formula & system & functional & remark & result \\
\hline
clean surface of amorphous HfO2 & reaction Hf(acac)4* + 4 H* (on O) → Hf vacancy holding 4 H + Hf(acac)4(g) at a top Hf atom (originally bonded to 5 O), surface unit cell of 1.19 nm² & rev-vdW-DF2//r²SCAN+rVV10 & not checked against measurements; a state may be metastable; crowded by its periodic images; one patch of a glass that a learned potential made & desorption energy of the etch product 2.31 eV \\
clean W(110) & MoCl5 adsorbed on a full inhibitor layer of 1-hexyne (bound by BuCCH → C6H9* + ½ H2; 5.4 per nm²), less one molecule per cell,, 1.48 nm² surface unit cell, gas-phase pressure of 10 Pa & transition-state theory on r²SCAN+rVV10 & not checked against measurements; the adsorbed precursor is ionized, so this holds only at about one per cell; with estimated vibrations & log10 of the equilibrium fractional coverage by the intact molecule, ignoring reactions (400 °C) -3.9 \\
CuH + F channel of gas-phase CuHF dissociation & - & B2GP-PLYP-D3(BJ)//ωB97X-D3(BJ) & not checked against measurements & bond dissociation energy at 0 K 2.83 eV \\
parallel-stacked bilayer MoSe2 at the midpoint of the sliding path from AbA BcB to AbA CaC & stacking listed bottom to top, anions in uppercase & DFT (LDA) & not checked against measurements & energy relative to AbA BcB stacking 20.42 meV per unit cell; interlayer spacing between the facing atomic planes 3.187 Å \\
dried amorphous SiO2 with 1.4 × 10¹⁴ free OH/cm² and strained, exposed surface Si & tricarbonyl(trimethylenemethane)ruthenium adsorbed, 1.45 nm² surface unit cell & optB88-vdW//r²SCAN+rVV10 & not checked against measurements; one patch of a glass that a learned potential made; the slab has a lower form & molecular adsorption energy (negative if bound) -0.89 eV \\
an isolated pair of neutral Rb and Nb atoms & lowest electronic state found, spin-unrestricted & scalar-relativistic PBE0 & unlike r2SCAN's & net number of unpaired spins (0.3 Å apart) 0.00 \\
reaction Ru(EtCp)2* → Ru(cyclo[C(CHCH3)CHCHCHCH])(EtCp)* + H* on Al-terminated RuAl(100) & - & harmonic transition-state theory on r²SCAN+rVV10//rev-vdW-DF2 & the same calculation in rev-vdW-DF2 missed its lab check on barriers & log10 of the forward rate constant in s⁻¹ (200 °C) 1.1; log10 of the forward rate constant in s⁻¹ (300 °C) 3.1; log10 of the forward rate constant in s⁻¹ (400 °C) 4.5; log10 of the reaction probability per collision from the gas (300 °C) -7.9 \\
clean Mo(110) & MoO2Cl2 adsorbed on a full inhibitor layer of trimethoxy(propyl)silane (bound by Si(nPr)(OMe)3 → SiC5H13O2* + CH2O* + ½ H2; 2.0 per nm²), 1.54 nm² surface unit cell & transition-state theory on rev-vdW-DF2//r²SCAN+rVV10 & not checked against measurements; it binds more strongly between the inhibitors; the adsorbed precursor is ionized, so this holds only at about one per cell; with estimated vibrations & Arrhenius activation energy of molecular desorption (400 °C) 0.79 eV; log10 of the rate constant of molecular desorption in s⁻¹ (250 °C) 8.8; log10 of the rate constant of molecular desorption in s⁻¹ (400 °C) 10.5; log10 of the rate constant of molecular desorption in s⁻¹ (550 °C) 11.6 \\